Compound; Theory; Remark; Electron barrier from the lower sheet into the upper [eV]
Mo0.5W0.5Te2 on WSSe; r²SCAN+rVV10 with HSE06 band edges; -; -0.321
GaS on WTe2; r²SCAN+rVV10 with HSE06 band edges; -; 0.056
GaTe/HfNCl heterobilayer; r²SCAN+rVV10 with HSE06 band edges; -; 0.621
ZrS₃/ZrNCl heterobilayer; r²SCAN+rVV10 with HSE06 band edges; -; -0.091
In2Se3-oct/Cu₂WS₄ heterobilayer; r²SCAN+rVV10 with HSE06 band edges; -; -1.483
PtSe₂/Sb₂Te₃ heterobilayer; r²SCAN+rVV10 with HSE06 band edges; -; 0.452
MoSeTe/WSTe heterobilayer; r²SCAN+rVV10 with HSE06 band edges; -; -0.419
MoSTe/GaS heterobilayer; r²SCAN+rVV10 with HSE06 band edges; -; 0.262
HfSSe on Mo0.75W0.25Se2; r²SCAN+rVV10 with HSE06 band edges; -; -1.002
ZrSeS on Mo0.25W0.75Te2; r²SCAN+rVV10 with HSE06 band edges; unreliable, as it has next to no gap; -1.132
PtSTe/MoTe₂ heterobilayer; r²SCAN+rVV10 with HSE06 band edges; -; -0.048
TeO₂/MoTe₂ heterobilayer; r²SCAN+rVV10 with HSE06 band edges; -; 0.730
PtSTe on Mo0.5W0.5S2; r²SCAN+rVV10 with HSE06 band edges; -; 0.189
MoSeTe/WSeS heterobilayer; r²SCAN+rVV10 with HSE06 band edges; -; 0.533
TiNBr/ZnPS₃ heterobilayer; r²SCAN+rVV10 with HSE06 band edges; -; -2.029
MoSeS on HfSe2; r²SCAN+rVV10 with HSE06 band edges; -; 0.389